Relaxed structures from a DFT study of the etch step (*NH)2(*O)Si(OH) + HCl(g) → (*NH)2(*O)SiCl + H2O(g) (HCl replacing OH) on amorphous Si2N2O with 1.7 NH2, 3.4 OH and 3.4 NH per nm²

They can include metastable forms, forms that only their symmetry keeps from distorting, and reference structures, such as a clean host or a free molecule. Many lattices were held, and may come from another functional. Learned potentials proposed many of the starting structures, and made any amorphous part.

A slab (1 Cl, 25 H, 38 N, 18 O and 35 Si atoms), relaxed in r2SCAN+rVV10 with the first 43 atoms held:
117
Lattice="10.922 0 0 0.0679 10.7905 0 0 0 25" pbc="T T F"
H 0.708 9.594 6
H 10.115 7.177 6.79
N 0.896 10.101 6.853
H 7.609 5.787 6.981
H 4.85 7.588 7.139
H 3.106 3.447 7.18
H 0.412 4.178 7.151
H 6.426 8.573 7.28
H 3.903 5.499 7.486
H 7.761 3.693 7.649
O 9.733 1.228 7.785
H 4.053 0.94 7.923
N 7.094 8.241 7.956
Si 10.594 10.637 7.956
N 2.712 3.195 8.079
Si 4.576 6.609 8.206
Si 7.427 6.565 8.23
Si 10.137 7.73 8.165
N 9.49 9.339 8.226
N 7.232 0.273 8.261
Si 1.631 9.395 8.302
H 3.095 9.39 8.338
N 7.762 3.069 8.437
Si 1.142 3.917 8.402
H 6.286 0.528 8.525
Si 8.35 1.501 8.583
N 0.922 7.84 8.628
Si 3.59 1.934 8.909
Si 7.85 9.495 8.861
N 6.018 6.035 9.082
N 8.939 6.819 9.06
N 0.775 10.541 9.269
N 3.588 7.161 9.469
O 0.424 2.97 9.571
N 1.164 5.246 9.554
Si 1.85 6.815 9.665
O 4.874 2.335 9.835
O 2.588 1.441 10.069
Si 8.107 3.356 10.133
N 8.503 1.684 10.305
N 9.365 4.446 10.44
Si 9.002 6.091 10.548
Si 0.161 4.258 10.594
Si 1.455 0.444 10.609
N 7.654 9.66 10.613
Si 6.158 5.462 10.726
N 6.685 3.827 10.958
Si 3.829 7.172 11.19
Si 7.767 0.541 11.259
Si 5.561 2.565 11.296
O 10.328 6.599 11.302
N 2.099 7.252 11.346
O 2.448 10.033 11.267
N 7.524 6.308 11.381
O 4.792 5.884 11.496
N 0.425 1.047 11.877
N 6.263 1.107 11.967
N 0.122 9.104 12.034
O 4.388 8.364 12.149
Si 1.793 8.779 12.058
O 4.604 3.352 12.327
N 0.404 4.018 12.33
Si 7.962 9.223 12.322
N 8.799 10.735 12.539
Si 10.424 7.646 12.551
Si 10.472 10.611 12.669
Si 0.81 2.411 12.892
Si 8.002 6.437 13.011
N 8.822 7.925 12.981
N 2.437 2.225 13.329
Si 5.903 0.185 13.448
N 6.627 9.339 13.414
Si 3.664 3.361 13.62
Si 10.758 5.068 13.723
N 0.357 6.743 13.699
N 2.288 8.675 13.711
Si 3.957 8.983 13.656
N 4.29 10.686 13.739
N 8.973 5.182 13.799
O 3.177 4.815 14.117
N 6.799 6.435 14.213
O 10.866 2.12 14.268
O 10.77 10.424 14.271
Si 3.217 1.117 14.421
O 6.573 0.996 14.708
Si 6.41 8.09 14.663
O 6.814 3.659 14.835
Si 1.362 7.672 14.785
N 4.343 2.407 14.908
Si 7.615 5.044 14.871
N 4.756 8.225 14.953
N 0.633 4.546 15.136
Si 0.29 0.844 15.239
Si 5.981 2.353 15.407
H 4.215 7.488 15.409
N 1.994 0.671 15.517
Si 2.249 5.013 15.484
H 10.776 9.092 15.568
H 0.189 3.906 15.789
N 2.361 6.688 15.779
O 0.494 8.458 15.92
O 7.392 8.321 15.964
H 7.56 9.231 16.235
H 2.259 10.781 16.244
H 3.305 3.387 16.532
O 10.381 0.732 16.599
N 7.959 5.4 16.603
H 8.227 6.383 16.72
O 2.834 4.202 16.759
H 2.21 6.926 16.756
H 8.708 4.721 17.034
H 10.159 1.556 17.094
N 6.179 2.441 17.088
H 7.125 5.233 17.172
H 7.125 2.439 17.463
H 5.555 1.943 17.706
Cl 9.685 3.375 17.791

A slab (24 H, 38 N, 18 O and 35 Si atoms), relaxed in r2SCAN+rVV10 with the first 43 atoms held:
115
Lattice="10.922 0 0 0.0679 10.7905 0 0 0 25" pbc="T T F"
H 0.708 9.594 6
H 10.115 7.177 6.79
N 0.896 10.101 6.853
H 7.609 5.787 6.981
H 4.85 7.588 7.139
H 3.106 3.447 7.18
H 0.412 4.178 7.151
H 6.426 8.573 7.28
H 3.903 5.499 7.486
H 7.761 3.693 7.649
O 9.733 1.228 7.785
H 4.053 0.94 7.923
N 7.094 8.241 7.956
Si 10.594 10.637 7.956
N 2.712 3.195 8.079
Si 4.576 6.609 8.206
Si 7.427 6.565 8.23
Si 10.137 7.73 8.165
N 9.49 9.339 8.226
N 7.232 0.273 8.261
Si 1.631 9.395 8.302
H 3.095 9.39 8.338
N 7.762 3.069 8.437
Si 1.142 3.917 8.402
H 6.286 0.528 8.525
Si 8.35 1.501 8.583
N 0.922 7.84 8.628
Si 3.59 1.934 8.909
Si 7.85 9.495 8.861
N 6.018 6.035 9.082
N 8.939 6.819 9.06
N 0.775 10.541 9.269
N 3.588 7.161 9.469
O 0.424 2.97 9.571
N 1.164 5.246 9.554
Si 1.85 6.815 9.665
O 4.874 2.335 9.835
O 2.588 1.441 10.069
Si 8.107 3.356 10.133
N 8.503 1.684 10.305
N 9.365 4.446 10.44
Si 9.002 6.091 10.548
Si 0.161 4.258 10.594
Si 1.457 0.439 10.61
N 7.654 9.655 10.606
Si 6.163 5.464 10.729
N 6.687 3.827 10.953
Si 7.766 0.535 11.25
Si 3.832 7.167 11.187
Si 5.569 2.565 11.289
O 10.336 6.607 11.293
N 2.101 7.252 11.348
O 2.451 10.031 11.269
N 7.524 6.307 11.391
O 4.791 5.878 11.495
N 0.435 1.038 11.895
N 6.264 1.102 11.953
O 4.393 8.362 12.138
Si 1.806 8.778 12.067
N 0.136 9.108 12.078
O 4.608 3.353 12.313
N 0.417 4.019 12.325
Si 7.959 9.207 12.311
N 8.796 10.726 12.529
Si 10.423 7.641 12.555
Si 10.461 10.611 12.684
Si 0.832 2.419 12.875
Si 8.002 6.415 13.036
N 8.823 7.916 12.972
N 2.453 2.233 13.329
Si 5.92 0.174 13.43
N 6.625 9.329 13.395
Si 3.685 3.368 13.612
Si 10.744 5.076 13.717
N 0.363 6.746 13.708
N 2.314 8.673 13.718
Si 3.99 8.969 13.653
N 4.308 10.678 13.733
N 8.987 5.166 13.77
O 3.197 4.817 14.12
O 10.913 2.14 14.277
N 6.858 6.445 14.284
O 10.692 10.461 14.319
Si 3.246 1.116 14.398
O 6.598 0.995 14.681
Si 6.449 8.094 14.689
O 6.803 3.679 14.786
Si 1.383 7.667 14.778
N 4.36 2.406 14.897
Si 7.697 5.032 14.973
N 4.78 8.214 14.953
N 0.619 4.566 15.143
Si 0.335 0.858 15.224
Si 6.014 2.37 15.355
H 4.254 7.46 15.395
N 2.024 0.62 15.491
Si 2.248 5.003 15.47
H 10.774 9.067 15.545
H 0.292 3.721 15.585
N 2.361 6.672 15.782
O 0.537 8.491 15.914
O 7.407 8.487 15.96
H 2.272 10.569 16.033
H 7.538 9.433 16.088
H 3.427 3.436 16.464
O 10.455 0.93 16.635
N 8.201 5.092 16.582
O 2.79 4.123 16.725
H 2.208 6.908 16.758
H 8.7 5.91 16.904
N 6.186 2.385 17.055
H 7.563 4.748 17.288
H 0.058 1.126 17.414
H 7.128 2.304 17.417
H 5.571 1.795 17.599

A slab (1 Cl, 25 H, 38 N, 18 O and 35 Si atoms), relaxed in r2SCAN+rVV10 with the first 43 atoms held:
117
Lattice="10.922 0 0 0.0679 10.7905 0 0 0 25" pbc="T T F"
H 0.708 9.594 6
H 10.115 7.177 6.79
N 0.896 10.101 6.853
H 7.609 5.787 6.981
H 4.85 7.588 7.139
H 3.106 3.447 7.18
H 0.412 4.178 7.151
H 6.426 8.573 7.28
H 3.903 5.499 7.486
H 7.761 3.693 7.649
O 9.733 1.228 7.785
H 4.053 0.94 7.923
N 7.094 8.241 7.956
Si 10.594 10.637 7.956
N 2.712 3.195 8.079
Si 4.576 6.609 8.206
Si 7.427 6.565 8.23
Si 10.137 7.73 8.165
N 9.49 9.339 8.226
N 7.232 0.273 8.261
Si 1.631 9.395 8.302
H 3.095 9.39 8.338
N 7.762 3.069 8.437
Si 1.142 3.917 8.402
H 6.286 0.528 8.525
Si 8.35 1.501 8.583
N 0.922 7.84 8.628
Si 3.59 1.934 8.909
Si 7.85 9.495 8.861
N 6.018 6.035 9.082
N 8.939 6.819 9.06
N 0.775 10.541 9.269
N 3.588 7.161 9.469
O 0.424 2.97 9.571
N 1.164 5.246 9.554
Si 1.85 6.815 9.665
O 4.874 2.335 9.835
O 2.588 1.441 10.069
Si 8.107 3.356 10.133
N 8.503 1.684 10.305
N 9.365 4.446 10.44
Si 9.002 6.091 10.548
Si 0.161 4.258 10.594
Si 1.453 0.444 10.61
N 7.658 9.655 10.615
Si 6.16 5.465 10.727
N 6.687 3.827 10.954
Si 3.833 7.179 11.188
Si 7.778 0.531 11.254
Si 5.572 2.563 11.284
O 10.337 6.604 11.29
N 2.103 7.257 11.347
O 2.446 10.039 11.274
N 7.52 6.305 11.385
O 4.792 5.888 11.497
N 0.425 1.045 11.885
N 6.272 1.105 11.956
O 4.396 8.377 12.137
Si 1.796 8.781 12.064
N 0.126 9.105 12.061
O 4.616 3.36 12.312
N 0.409 4.018 12.327
Si 7.967 9.211 12.331
N 8.804 10.729 12.541
Si 10.419 7.639 12.551
Si 10.473 10.611 12.69
Si 0.811 2.415 12.881
Si 7.988 6.405 13.029
N 8.819 7.905 12.971
N 2.446 2.233 13.305
Si 5.933 0.181 13.434
N 6.643 9.345 13.434
Si 3.652 3.391 13.579
Si 10.736 5.074 13.715
N 0.36 6.742 13.701
N 2.304 8.683 13.713
Si 3.978 8.981 13.653
N 4.324 10.695 13.742
N 8.97 5.153 13.766
O 3.156 4.835 14.084
O 10.901 2.142 14.286
N 6.852 6.456 14.283
O 10.765 10.458 14.299
Si 3.238 1.125 14.382
O 6.618 1.068 14.659
Si 6.437 8.108 14.718
Si 1.366 7.68 14.778
N 4.353 2.45 14.874
N 4.764 8.222 14.945
Si 7.745 5.139 15.05
O 6.814 3.774 15.111
N 0.607 4.572 15.149
Si 0.331 0.866 15.259
Si 5.991 2.403 15.308
H 4.229 7.481 15.399
N 2.04 0.667 15.488
Si 2.236 5.025 15.46
H 0.275 3.748 15.626
H 10.762 9.089 15.584
N 2.356 6.688 15.778
O 0.496 8.46 15.916
O 7.328 8.536 16.016
H 2.312 10.751 16.189
H 3.243 3.327 16.393
N 8.293 5.522 16.603
H 9.165 6.041 16.627
H 7.615 7.798 16.572
O 10.577 0.824 16.692
O 2.836 4.153 16.697
H 2.201 6.926 16.754
H 9.921 1.439 17.098
N 6.107 2.073 17.089
H 5.914 1.094 17.302
H 8.363 4.755 17.277
H 7.132 2.28 17.478
H 5.478 2.646 17.652
Cl 8.749 2.702 18.142

A slab (1 Cl, 25 H, 38 N, 18 O and 35 Si atoms), relaxed in r2SCAN+rVV10 with the first 43 atoms held:
117
Lattice="10.922 0 0 0.0679 10.7905 0 0 0 25" pbc="T T F"
H 0.708 9.594 6
H 10.115 7.177 6.79
N 0.896 10.101 6.853
H 7.609 5.787 6.981
H 4.85 7.588 7.139
H 3.106 3.447 7.18
H 0.412 4.178 7.151
H 6.426 8.573 7.28
H 3.903 5.499 7.486
H 7.761 3.693 7.649
O 9.733 1.228 7.785
H 4.053 0.94 7.923
N 7.094 8.241 7.956
Si 10.594 10.637 7.956
N 2.712 3.195 8.079
Si 4.576 6.609 8.206
Si 7.427 6.565 8.23
Si 10.137 7.73 8.165
N 9.49 9.339 8.226
N 7.232 0.273 8.261
Si 1.631 9.395 8.302
H 3.095 9.39 8.338
N 7.762 3.069 8.437
Si 1.142 3.917 8.402
H 6.286 0.528 8.525
Si 8.35 1.501 8.583
N 0.922 7.84 8.628
Si 3.59 1.934 8.909
Si 7.85 9.495 8.861
N 6.018 6.035 9.082
N 8.939 6.819 9.06
N 0.775 10.541 9.269
N 3.588 7.161 9.469
O 0.424 2.97 9.571
N 1.164 5.246 9.554
Si 1.85 6.815 9.665
O 4.874 2.335 9.835
O 2.588 1.441 10.069
Si 8.107 3.356 10.133
N 8.503 1.684 10.305
N 9.365 4.446 10.44
Si 9.002 6.091 10.548
Si 0.161 4.258 10.594
Si 1.454 0.443 10.609
N 7.655 9.666 10.614
Si 6.163 5.468 10.728
N 6.688 3.83 10.956
Si 3.833 7.173 11.187
Si 7.776 0.543 11.266
Si 5.563 2.575 11.286
O 10.336 6.598 11.297
N 2.103 7.252 11.347
O 2.446 10.037 11.278
N 7.523 6.309 11.387
O 4.795 5.888 11.496
N 0.416 1.044 11.875
N 6.275 1.128 11.985
N 0.128 9.097 12.046
O 4.394 8.366 12.144
Si 1.799 8.775 12.064
O 4.569 3.382 12.265
N 0.396 4.018 12.329
Si 7.966 9.211 12.318
N 8.804 10.728 12.547
Si 10.422 7.637 12.555
Si 10.477 10.602 12.675
Si 0.791 2.413 12.88
Si 7.995 6.412 13.032
N 8.821 7.913 12.97
N 2.425 2.229 13.297
Si 5.915 0.173 13.439
N 6.631 9.343 13.405
Si 3.637 3.385 13.559
Si 10.723 5.074 13.722
N 0.36 6.741 13.709
N 2.306 8.668 13.716
Si 3.976 8.97 13.657
N 4.304 10.681 13.727
N 8.966 5.167 13.783
O 3.144 4.82 14.095
O 10.873 2.122 14.279
N 6.837 6.466 14.268
O 10.796 10.43 14.278
Si 3.233 1.126 14.363
O 6.592 0.981 14.735
Si 6.442 8.111 14.693
N 4.375 2.423 14.799
Si 1.38 7.661 14.786
O 6.853 3.703 14.887
Si 7.686 5.123 15.029
N 4.775 8.236 14.963
N 0.605 4.542 15.137
Si 0.323 0.847 15.243
Si 5.995 2.397 15.248
H 4.252 7.488 15.419
N 2.039 0.711 15.508
Si 2.224 4.998 15.467
H 10.801 9.076 15.614
H 0.195 3.804 15.689
N 2.37 6.661 15.785
O 0.548 8.461 15.939
O 7.409 8.47 15.966
H 7.668 9.391 16.068
H 2.309 10.783 16.198
N 7.985 5.411 16.648
O 10.519 0.735 16.651
H 2.69 3.192 16.668
O 2.797 4.149 16.738
H 2.189 6.896 16.758
H 8.264 6.347 16.912
H 9.943 1.402 17.105
N 6.089 2.335 17.063
H 8.376 4.692 17.254
H 7.123 2.421 17.439
H 5.699 1.481 17.459
H 5.576 3.121 17.468
Cl 8.82 2.656 18.108

A slab (24 H, 38 N, 18 O and 35 Si atoms), relaxed in r2SCAN+rVV10 with the first 43 atoms held:
115
Lattice="10.922 0 0 0.0679 10.7905 0 0 0 25" pbc="T T F"
H 0.708 9.594 6
H 10.115 7.177 6.79
N 0.896 10.101 6.853
H 7.609 5.787 6.981
H 4.85 7.588 7.139
H 3.106 3.447 7.18
H 0.412 4.178 7.151
H 6.426 8.573 7.28
H 3.903 5.499 7.486
H 7.761 3.693 7.649
O 9.733 1.228 7.785
H 4.053 0.94 7.923
N 7.094 8.241 7.956
Si 10.594 10.637 7.956
N 2.712 3.195 8.079
Si 4.576 6.609 8.206
Si 7.427 6.565 8.23
Si 10.137 7.73 8.165
N 9.49 9.339 8.226
N 7.232 0.273 8.261
Si 1.631 9.395 8.302
H 3.095 9.39 8.338
N 7.762 3.069 8.437
Si 1.142 3.917 8.402
H 6.286 0.528 8.525
Si 8.35 1.501 8.583
N 0.922 7.84 8.628
Si 3.59 1.934 8.909
Si 7.85 9.495 8.861
N 6.018 6.035 9.082
N 8.939 6.819 9.06
N 0.775 10.541 9.269
N 3.588 7.161 9.469
O 0.424 2.97 9.571
N 1.164 5.246 9.554
Si 1.85 6.815 9.665
O 4.874 2.335 9.835
O 2.588 1.441 10.069
Si 8.107 3.356 10.133
N 8.503 1.684 10.305
N 9.365 4.446 10.44
Si 9.002 6.091 10.548
Si 0.161 4.258 10.594
Si 1.458 0.439 10.609
N 7.654 9.66 10.61
Si 6.164 5.466 10.73
N 6.687 3.828 10.954
Si 3.831 7.171 11.188
Si 7.768 0.538 11.257
Si 5.567 2.568 11.288
O 10.336 6.609 11.291
N 2.1 7.253 11.347
O 2.45 10.032 11.268
N 7.524 6.309 11.392
O 4.795 5.887 11.498
N 0.434 1.04 11.889
N 6.267 1.111 11.971
O 4.388 8.367 12.142
Si 1.804 8.778 12.067
N 0.134 9.108 12.077
O 4.59 3.363 12.29
N 0.42 4.022 12.321
Si 7.96 9.207 12.315
N 8.797 10.727 12.537
Si 10.424 7.639 12.555
Si 10.465 10.613 12.684
Si 0.831 2.422 12.866
Si 8.008 6.412 13.036
N 8.824 7.915 12.973
N 2.449 2.235 13.332
Si 5.912 0.17 13.439
N 6.624 9.329 13.398
Si 3.685 3.372 13.601
Si 10.742 5.072 13.719
N 0.362 6.741 13.706
N 2.305 8.675 13.718
Si 3.978 8.971 13.658
N 4.301 10.679 13.741
N 8.981 5.153 13.763
O 3.197 4.822 14.109
O 10.895 2.15 14.258
N 6.87 6.456 14.293
O 10.712 10.471 14.316
Si 3.244 1.125 14.406
O 6.594 0.962 14.716
Si 6.442 8.098 14.692
O 6.803 3.688 14.802
Si 1.375 7.668 14.78
N 4.381 2.409 14.87
Si 7.683 5.052 14.983
N 4.774 8.214 14.953
N 0.628 4.561 15.142
Si 0.333 0.884 15.226
Si 6.036 2.36 15.357
H 4.246 7.467 15.404
N 2.015 0.663 15.507
Si 2.259 5.01 15.465
H 10.789 9.089 15.523
H 0.332 3.702 15.578
N 2.359 6.678 15.781
O 0.518 8.485 15.907
O 7.394 8.484 15.972
H 7.457 9.428 16.148
H 2.273 10.701 16.162
H 3.373 3.391 16.457
N 8.058 5.218 16.621
O 10.513 1.006 16.662
H 9.553 1.075 16.652
O 2.829 4.15 16.72
H 2.211 6.913 16.757
H 8.533 6.06 16.919
N 6.372 2.279 17.029
H 8.363 4.414 17.149
H 6.054 1.474 17.551
H 6.233 3.117 17.578
